clean InP (110) facet, reaction Ga(C2H5)3(g) → Ga(C2H5)2* + C2H5* (dissociative adsorption; Ga(C2H5)2 goes to the P atom and C2H5 to the In atom) at two top atoms that surface each other across a trough (bare In and bare P), slab model with a 1.47 nm² lateral cell by transition-state theory on r2SCAN+rVV10 (remark: this method missed its lab check on barriers) → log k (base 10, s⁻¹) referenced to the adsorbed state, T = 400 °C 11.7, log k (base 10, s⁻¹) referenced to the adsorbed state, T = 550 °C 11.9, log k (base 10, s⁻¹) referenced to the adsorbed state, T = 700 °C 12.1
otherwise clean Si(001)-(2×1) with one Ge substituent in the nearest equivalent top site unbonded to the site, reaction SiH2Cl* → SiHCl* + H* (decomposition of an adsorbed fragment; the group's H moves to a surface Si atom that is three or more bonds from its site, and its Si atom bonds to a surface Ge atom that is two bonds from its site) at the two atoms of one dimer (Si-SiH2Cl and Si-Cl), slab model with a 2.36 nm² lateral cell by transition-state theory on HSE06-D3(BJ)//r2SCAN+rVV10 (remark: r2SCAN+rVV10 missed its lab check on barriers; a bare dimer is flat rather than buckled in some state; a spin crossing wasn't calculated; a structure isn't fully relaxed) → common logarithm of the reaction rate constant over the barrier (s⁻¹) at T = 400 °C 6.2, common logarithm of the reaction rate constant over the barrier (s⁻¹) at T = 600 °C 7.8, common logarithm of the reaction rate constant over the barrier (s⁻¹) at T = 800 °C 8.7, common logarithm of the reaction rate constant over the barrier (s⁻¹) at T = 1000 °C 9.4
H-covered Si(001)-(2×1) with unrebonded SB step edges, apart from the reacting sites, reaction SiH2Cl* + H* → SiH2* + HCl(g) (elimination from an adsorbed fragment; the group's Cl leaves with the other site's H) at two neighbouring atoms of a step's edge (Si-SiH2Cl and Si-H), slab model with a 4.73 nm² lateral cell by transition-state theory on HSE06-D3(BJ)//r2SCAN+rVV10 with a ωB97M-V cluster correction (remark: not checked against measurements; a lower path may exist; the products lie above the transition state) → common logarithm of the reaction rate constant over the barrier (s⁻¹) at T = 400 °C -11.1, common logarithm of the reaction rate constant over the barrier (s⁻¹) at T = 600 °C -5.6, common logarithm of the reaction rate constant over the barrier (s⁻¹) at T = 800 °C -2.1, common logarithm of the reaction rate constant over the barrier (s⁻¹) at T = 1000 °C 0.2
clean Si(001)-(2×1) with one subsurface Ga atom just below the reaction site, reaction SiH2Cl2(g) → SiHCl2* + H* (dissociative adsorption) at the two atoms of one dimer (bare Si and bare Si), slab model with a 2.36 nm² lateral cell by transition-state theory on HSE06-D3(BJ)//r2SCAN+rVV10 (remark: r2SCAN+rVV10 missed its lab check on barriers) → log k (base 10, s⁻¹) referenced to the adsorbed state, T = 800 °C 11.3, log k (base 10, s⁻¹) referenced to the adsorbed state, T = 1000 °C 11.4
bare monoclinic HfO2(-111), reaction HfCl3* → HfCl2* + Cl* (further dissociation; following HfCl4 → HfCl3* + Cl*; the grafted Hf is bonded to two O of the surface), 1.31 nm² cell by transition-state theory on ωB97M-V//r2SCAN+rVV10 (remark: not checked against measurements) → log10(k/s⁻¹) from the start of the reaction path at 100 °C 4.2, log10(k/s⁻¹) from the start of the reaction path at 200 °C 5.9, log10(k/s⁻¹) from the start of the reaction path at 300 °C 7.0, log10(k/s⁻¹) from the start of the reaction path at 400 °C 7.7
otherwise H-covered 4H-SiC(11-20), reaction BH2* → BH* + H* (decomposition of an adsorbed fragment; the group's H moves to a surface C atom that is bonded to its site) at two bonded surface atoms (Si-BH2 and bare C), slab model with a 1.07 nm² lateral cell by transition-state theory on r2SCAN+rVV10 (remark: this method missed its lab check on barriers; other bonds change too; the surface rearranged as it relaxed) → log10(k/s⁻¹) from the start of the reaction path at 1100 °C 6.4, log10(k/s⁻¹) from the start of the reaction path at 1350 °C 7.4, log10(k/s⁻¹) from the start of the reaction path at 1600 °C 8.2
otherwise H-covered Ge(001)-2×1, reaction Si2H5* → SiH* + SiH4(g) (elimination from an adsorbed fragment; the group's SiH3 leaves with one of its own H atoms) at the two atoms of one dimer (Ge-Si2H5 and Ge-H), 2.56 nm² cell by transition-state theory on HSE06-D3(BJ)//r2SCAN+rVV10 (remark: not checked against measurements; the products lie above the transition state) → log10(k/s⁻¹) from the start of the reaction path at 300 °C -2.4, log10(k/s⁻¹) from the start of the reaction path at 400 °C 0.0, log10(k/s⁻¹) from the start of the reaction path at 500 °C 1.8
amorphous SiO2 with 4.1 OH/nm², reaction O-H* + (O)2InMe* → (O)3In* + CH4 (later ligand exchange; following O-H* + InMe3 → O-InMe2* + CH4 and then O-H* + O-InMe2* → (O)2InMe* + CH4; the grafted In is bonded to two O of the surface), slab model with a 1.45 nm² lateral cell by transition-state theory on rev-vdW-DF2//r2SCAN+rVV10 (remark: r2SCAN+rVV10 missed its lab check on barriers; may be largely strain; one patch of a glass that a learned potential made) → log10(k/s⁻¹) from the start of the reaction path at 100 °C -4.6, log10(k/s⁻¹) from the start of the reaction path at 200 °C -1.0, log10(k/s⁻¹) from the start of the reaction path at 300 °C 1.3, log10(k/s⁻¹) from the start of the reaction path at 400 °C 3.0